First-principles data

Task: estimate the TPSSh result for corundum-type Mg₄Ta₂O₉ [P3̄c1, #165] (at 3 GPa).
Answer: calculated smallest valence-to-conduction band gap at the same k-point 5.379 eV

Task: estimate the DFT-HSE06 result for alpha-lead(II) oxide (+2.25% shear strain between [100] and [001]).
Answer: conduction-band effective mass 0.32 m₀

Q: What does DFT-PBEsol give for rhombohedral cesium erbium oxide CsErO₂ [R3̄m, #166]?
A: The volume is 17.7 Å³ per atom.

Task: estimate the DFT-r2SCAN result for monoclinic Fe-Pt compound Fe₂Pt [C2/m, #12] (at 6 GPa).
Answer: magnetic moment per atom 2.02 Bohr magnetons per atom

Q: What does DFT-r2SCAN give for triclinic Ag₂CdZn₃Ga₂S₈ [P1, #1] (at 6 GPa)?
A: The volume is 19.7 Å³ per atom.

Task: estimate the HLE17 result for trigonal Cd₅SnS₅Se [P3m1, #156] (on the lattice of Pb5SnS5Se).
Answer: calculated band gap Eg 0.86 eV

Task: estimate the PBEsol+DMFT result for cubic Ta-Rh-Cu compound TaRhCu₄ [F4̄3m, #216].
Answer: highest long-lived on-site d-electron moment in the paramagnetic (PM) phase 0.027 μB, largest instantaneous d-shell magnetic moment 1.195 μB and quasiparticle mass renormalization 1.025

Task: estimate the LAK result for Al5Sb4As [R-3m].
Answer: average DOS within approximately ±0.2 eV of the Fermi level 0.417 states/eV per atom

Task: estimate the SevenNet-0 (machine-learned potential) result for orthorhombic hafnium zirconium carbide HfZr₂C₂ [Immm, #71].
Answer: heat of formation -0.74 eV per atom

Q: What does r2SCAN+rVV10 give for orthorhombic Ba₂LaAcO₄Br₂ [Amm2, #38]?
A: The heat of formation is -3.28 eV per atom.

Task: estimate the DFT-HSE06 result for monoclinic Mg₂MnIBr₅ [Cm, #8] (spins alternating (010) planes).
Answer: magnetic moment per atom 0.00 Bohr magnetons per atom

Task: estimate the DFT (LDA) result for C12H16Cl2AgN4O8 [P-1].
Answer: heat of formation -0.23 eV per atom

Task: estimate the r2SCAN+D3(BJ) result for monoclinic C₆H₁₂ [P2₁/c, #14] (at 1 GPa) (remark: doubtful).
Answer: directionally averaged hole effective mass (harmonic mean) 2.082 m₀

Task: estimate the MS1 result for Ni3Sn-type Ti₃In.
Answer: reflectance (589 nm) 50.47 %, 589 nm refractive index 2.951, k at 589 nm 2.867, 193 nm refractive index 1.880 and k at 193 nm 2.385

Task: estimate the mTASK result for orthorhombic ZrMoSi₄C₆ [Pmm2, #25].
Answer: average DOS within approximately ±0.4 eV of the Fermi level 0.155 states/eV per atom

Task: estimate the DFT-HSE06 result for cubic Ti-Ag-Al compound TiAg₂Al [Fm3̄m, #225].
Answer: lowest zone-center optical phonon frequency (negative if imaginary) 114.8 cm⁻¹

Task: estimate the TM result for trigonal hafnium titanium vanadium telluride HfTiVTe₆ [P3m1, #156].
Answer: average DOS within approximately ±0.2 eV of the Fermi level 0.551 states/eV per atom, DOS spin polarization near EF 42.77 % and largest local spin magnetic moment μ_spin 1.470 μB

Q: What does PET-OMat-S (machine-learned potential) give for orthorhombic Au-Pd-Sn-Bi compound Au₂Pd₂SnBi [Cmcm, #63]?
A: The lowest zone-center optical phonon frequency (negative if imaginary) is 25.28 cm⁻¹.

Task: estimate the DFT-r2SCAN result for monoclinic francium silver copper telluride FrAg₂CuTe₂ [C2/m, #12] (on the lattice of FrAg2CuSe2).
Answer: GH 8.77 GPa, Young's modulus (Voigt–Reuss–Hill average) 23.23 GPa, polycrystalline Poisson's ratio ν (Hill average) 0.325, isotropic aggregate VP 2.325 km s⁻¹ and polycrystalline shear wave velocity 1.185 km s⁻¹

Task: estimate the DFT-HSE06 result for cubic magnesium tin selenide Mg₂SnSe₄ [Fd3̄m, #227].
Answer: volume 24.6 Å³ per atom

Q: What does DFT-HSE06 give for Cu2In3Bi [Fmm2]?
A: The average DOS within approximately ±0.2 eV of the Fermi level is 0.352 states/eV per atom.

Task: estimate the DFT-HSE06 result for tetragonal SnSi₅N₈ [I4̄, #82].
Answer: calculated smallest valence-to-conduction band gap at the same k-point 4.993 eV

Q: What does DFT-PBEsol give for Sc2TiN3 [I4/mmm]?
A: The calculated band gap Eg is 0.00 eV.

Task: estimate the DFT-HSE06 result for Mg3Hg3S4Se2 [P3m1].
Answer: calculated smallest valence-to-conduction band gap at the same k-point 1.147 eV and directionally averaged hole effective mass (harmonic mean) 0.398 m₀